Crystal  Symmetry  Case  Theory  Remark  Result
monoclinic hafnium oxide  P21/c  complex of a substitutional Ta impurity at the Hf site and a substitutional In impurity at the Hf site, charge -1, spin 1/2, about C1 symmetry, nucleus: O with 1 Ta at 2.02 Å and 2 Hf at 2.07 to 2.12 Å, 2.02 Å from the atom with the most spin  PBEsol on HSE06 geometries  -  isotropic hyperfine parameter a for ¹⁷O 3.20 MHz; electron–nuclear dipolar coupling constant T for ¹⁷O (A∥ = A_iso + 2T) -2.54 MHz; oxygen-17 quadrupole coupling constant (QCC) -1.41 MHz; atomic spin population (Voronoi partitioning) 0.028 electrons
monoclinic zirconia  P21/c  complex of a substitutional Mg impurity at the Zr site and a substitutional Cl impurity at the O site, charge 0, spin 1/2, on the O site with 3 Zr at a mean 2.09 Å, about C1 symmetry, nucleus: O with 2 Zr at 2.14 to 2.15 Å and 1 Mg at 2.33 Å, with the most spin  r2SCAN on HSE06 geometries  this charge is never the stable one; in a test radical the isotropic part was over 25% off the all-electron value  isotropic hyperfine parameter a for ¹⁷O -87.6 MHz; electron–nuclear dipolar coupling constant T for ¹⁷O (A∥ = A_iso + 2T) -110 MHz
ordered Hf0.5Zr0.5O2  Pc  complex of a substitutional Ti impurity at the Hf site and a substitutional Ga impurity at the Hf site, polar orthorhombic phase, Hf and Zr in alternate (001) planes, charge 0, spin 1/2, about C1 symmetry, nucleus: O with 1 Ti at 1.85 Å and 1 Zr at 2.18 Å, with the most spin  PBEsol on HSE06 geometries  a lower, rearranged state exists  isotropic hyperfine parameter a for ¹⁷O -29.2 MHz; electron–nuclear dipolar coupling constant T for ¹⁷O (A∥ = A_iso + 2T) -67.5 MHz; oxygen-17 quadrupole coupling constant (QCC) -6.52 MHz; atomic spin population (Voronoi partitioning) 0.444 electrons
sapphire (alumina)  -  complex of a substitutional Y impurity at the Al site and a substitutional Y impurity at the Al site, charge -1, spin 1/2, about C1 symmetry, nucleus: O with 2 Al at 1.79 to 1.94 Å and 2 Y at 2.08 to 2.18 Å, 2.08 Å from the atom with the most spin  HSE  -  isotropic hyperfine parameter a for ¹⁷O -0.52 MHz; electron–nuclear dipolar coupling constant T for ¹⁷O (A∥ = A_iso + 2T) -3.69 MHz; oxygen-17 quadrupole coupling constant (QCC) -4.42 MHz; EFG asymmetry parameter η 0.30; atomic spin population (Voronoi partitioning) 0.063 electrons; PAW-sphere p spin population of the atom 0.006 electrons
β-gallium oxide  -  complex of a substitutional Si impurity at the Ga site and a substitutional Be impurity at the Ga site, charge +1, spin 1/2, on the Ga site with 4 O at a mean 1.84 Å and the Ga site with 4 O at a mean 1.84 Å, about Cs symmetry, nucleus: O with 1 Be at 1.60 Å and 2 Ga at 1.83 to 1.93 Å, 2.7 Å from the atom with the most spin, mean of 2 alike  HSE  -  isotropic hyperfine parameter a for ¹⁷O -3.20 MHz; electron–nuclear dipolar coupling constant T for ¹⁷O (A∥ = A_iso + 2T) -4.05 MHz; oxygen-17 quadrupole coupling constant (QCC) 5.56 MHz; EFG asymmetry parameter η 0.40; atomic spin population (Voronoi partitioning) 0.021 electrons; l = 0 projected spin population in the atom's PAW sphere 0.001 electrons